First-principles data

formula	symmetry	case	functional	remark	result
hexagonal Ti$_3$Nb$_3$GeSi$_2$	P-62m	-	MACE-MPA-0 (machine-learned potential)	without LO-TO splitting	highest-frequency Γ mode without LO–TO splitting 390 cm^-1
tetragonal Ca$_2$Ag	I4/mmm	lithium-on-silver substitution (LiAg), substitution level 1/9	r²SCAN	-	substitution energy 0.6 eV
tetragonal Fe$_4$Pt$_5$Ni$_4$	I4/m	-	PBEsol	-	average volume per atom 13 Å³ per atom
L12 NbRh$_3$	-	palladium-on-rhodium substitution (PdRh), 4.17% Pd-doped	PBEsol	-	electronic density of states near the Fermi level (within about 0.4 eV) 0.641 states/eV per atom